Calculated properties

Calculations on the (010) face of Ba$_{5}$Pd$_{4}$Cu$_{4}$ (No. 71) with r²SCAN+rVV10 yield a specific surface energy of 0.42 J/m2.